Calculated properties

## BaLa2CoS5 [I4/mcm]
DFT (r2SCAN) results
free path beyond which half of the heat is carried at 300 K by the Boltzmann equation in r2SCAN: 18.7 nm
share of the heat-carrying phonons' scattering that is by four-phonon collisions at 300 K by the Boltzmann equation in r2SCAN: 8.0 %

## CuVF6 [P-1, No. 2]
DFT (r2SCAN) results
free path beyond which half of the heat is carried at 300 K by the Boltzmann equation in r2SCAN: 11.4 nm
share of the heat-carrying phonons' scattering that is by four-phonon collisions at 300 K by the Boltzmann equation in r2SCAN: 17.4 %

## Si2Te3 [P6122, No. 178]
r²SCAN+rVV10 results
free path beyond which half of the heat is carried at 300 K by the Boltzmann equation in r2SCAN: 12.0 nm
share of the heat-carrying phonons' scattering that is by four-phonon collisions at 300 K by the Boltzmann equation in r2SCAN: 18.3 %

## CrRh3O6 [R-3]
DFT (r2SCAN) results
free path beyond which half of the heat is carried at 300 K by the Boltzmann equation in r2SCAN: 211.9 nm
share of the heat-carrying phonons' scattering that is by four-phonon collisions at 300 K by the Boltzmann equation in r2SCAN: 2.0 %

## In4TeSe2 [Pnnm, No. 58]
r²SCAN+rVV10 results
free path beyond which half of the heat is carried at 300 K by the Boltzmann equation in r2SCAN: 18.3 nm
share of the heat-carrying phonons' scattering that is by four-phonon collisions at 300 K by the Boltzmann equation in r2SCAN: 14.6 %

## Be3CoS4 [P3m1, No. 156]
DFT (r2SCAN) results
free path beyond which half of the heat is carried at 300 K by the Boltzmann equation in r2SCAN: 68.9 nm
share of the heat-carrying phonons' scattering that is by four-phonon collisions at 300 K by the Boltzmann equation in r2SCAN: 8.7 %

## MoB2S4 [R-3m, No. 166]
r²SCAN+rVV10 results
free path beyond which half of the heat is carried at 300 K by the Boltzmann equation in r2SCAN: 167.2 nm
mean lattice thermal conductivity with one isotope of each element at 300 K by the Boltzmann equation in r2SCAN: 107.35 W/(m K)
share of the heat-carrying phonons' scattering that is by four-phonon collisions at 300 K by the Boltzmann equation in r2SCAN: 3.0 %

## ThTe2O6 [Pbcn, No. 60]
r²SCAN+rVV10 results
free path beyond which half of the heat is carried at 300 K by the Boltzmann equation in r2SCAN: 29.1 nm
mean lattice thermal conductivity with one isotope of each element at 300 K by the Boltzmann equation in r2SCAN: 3.02 W/(m K)
share of the heat-carrying phonons' scattering that is by four-phonon collisions at 300 K by the Boltzmann equation in r2SCAN: 8.0 %
lattice thermal conductivity in its best direction at 300 K by the Boltzmann equation in r2SCAN: 4.33 W/(m K)